Ge4SeS3 [P-1] was studied in r2SCAN+rVV10, where its shear modulus equals 22 GPa and its Young's modulus equals 54 GPa.